Ga₂Ir₃Pr (P6/mmm, #191) by r2SCAN -> modulus of rigidity 93 GPa, E-modulus 240 GPa
Ca$_{2}$PbHfO$_{6}$ (P2$_{1}$/c) by PBEsol -> modulus of rigidity 73 GPa, E-modulus 189 GPa
Fe$_{6}$Al$_{2}$H (Fm$\bar{3}$m) by r2SCAN -> modulus of rigidity 65 GPa, E-modulus 170 GPa
CuTaO$_{3}$ (C2/m) by r2SCAN+U -> modulus of rigidity 31 GPa, E-modulus 80 GPa
ScNi$_{6}$In$_{6}$ (P6/mmm) by r2SCAN -> modulus of rigidity 50 GPa, E-modulus 133 GPa
HoCoNi$_{2}$Be$_{2}$ (Cmmm) by r2SCAN -> modulus of rigidity 81 GPa, E-modulus 204 GPa
Ca4BiSb3 (P3m1) by r2SCAN -> modulus of rigidity 22 GPa, E-modulus 56 GPa
ZrReSi (P4$_{1}$22) by r2SCAN -> modulus of rigidity 92 GPa, E-modulus 241 GPa
Ta$_{3}$C (C2/m) by r2SCAN -> modulus of rigidity 94 GPa, E-modulus 249 GPa
Ta3O (C2/m) by r2SCAN -> modulus of rigidity 99 GPa, E-modulus 262 GPa
Fe$_{6}$Be$_{2}$H (Fm$\bar{3}$m) by r2SCAN -> modulus of rigidity 60 GPa, E-modulus 162 GPa
Zr$_{2}$CuAl$_{8}$ (P4/mmm) by PBEsol -> modulus of rigidity 55 GPa, E-modulus 141 GPa
Mg$_{3}$Al$_{2}$SnTe$_{8}$ (P$\bar{4}$) by r2SCAN+rVV10 -> modulus of rigidity 15 GPa, E-modulus 38 GPa
Nb$_{2}$BS MAX phase by r2SCAN -> modulus of rigidity 126 GPa, E-modulus 309 GPa
Hf$_{4}$Os$_{3}$Zn (P4/mmm) by r2SCAN -> modulus of rigidity 111 GPa, E-modulus 281 GPa
V4N (P3121) by r2SCAN -> modulus of rigidity 64 GPa, E-modulus 176 GPa
Ta$_{3}$CN$_{2}$ (P$\bar{6}$2m) by r2SCAN -> modulus of rigidity 224 GPa, E-modulus 551 GPa
X2 phase Y$_{2}$SiO$_{5}$ by r2SCAN -> modulus of rigidity 63 GPa, E-modulus 155 GPa [lab value: shear modulus = 47 GPa (X2, ceramic), Young's modulus = 123 GPa (X2, ceramic)]
Mn2FeB2 (Pmmn) by r2SCAN -> modulus of rigidity 152 GPa, E-modulus 369 GPa
BiGaHf2O8 (P2) by r2SCAN -> modulus of rigidity 75 GPa, E-modulus 196 GPa
Mn$_{5}$Co$_{4}$B$_{2}$ (I4$_{1}$/amd) by r2SCAN -> modulus of rigidity 132 GPa, E-modulus 324 GPa
Hf$_{3}$Zr$_{3}$Os$_{2}$ (P4/mmm) by r2SCAN -> modulus of rigidity 69 GPa, E-modulus 176 GPa
Ti$_{6}$SnN$_{3}$ (Cmc2$_{1}$) by r2SCAN -> modulus of rigidity 107 GPa, E-modulus 268 GPa
TaWC$_{2}$ (P$\bar{6}$m2) by r2SCAN -> modulus of rigidity 220 GPa, E-modulus 544 GPa
Hf$_{2}$ReZn (Fm$\bar{3}$m) by r2SCAN -> modulus of rigidity 69 GPa, E-modulus 183 GPa
olivine-type Mg$_{2}$GeS$_{4}$ by r2SCAN -> modulus of rigidity 32 GPa, E-modulus 81 GPa
Zn$_{6}$P$_{3}$N (P4$_{2}$/nmc) by r2SCAN -> modulus of rigidity 35 GPa, E-modulus 92 GPa
V$_{5}$B$_{6}$ (Cmmm) by r2SCAN -> modulus of rigidity 253 GPa, E-modulus 589 GPa
Cd$_{16}$O$_{3}$S$_{13}$ (P$\bar{4}$m2) by r2SCAN+rVV10 -> modulus of rigidity 17 GPa, E-modulus 47 GPa
TiNbB$_{2}$ (Amm2) by r2SCAN -> modulus of rigidity 199 GPa, E-modulus 469 GPa
Hf$_{6}$RuSb$_{2}$ (P$\bar{6}$2m) by r2SCAN -> modulus of rigidity 66 GPa, E-modulus 171 GPa
ThTa$_{3}$Ni$_{2}$ (P6/mmm) by r2SCAN -> modulus of rigidity 40 GPa, E-modulus 111 GPa